Computed values

formula & space group & case & method & result \\
\hline
monoclinic CH3Br & P21/c & using the CH3Cl cell parameters & HSE06+D3(BJ) & calculated band gap Eg 5.76 eV \\
rhombohedral Mn3PtCo4 & R3m & - & MACE-MPA-0 (machine-learned potential) & C44 58.30 GPa; polycrystalline Poisson's ratio ν (Hill average) 0.179; vL (polycrystal) 4.257 km s⁻¹; transverse acoustic velocity vT in polycrystalline form 2.662 km s⁻¹; θD^el 379.4 K \\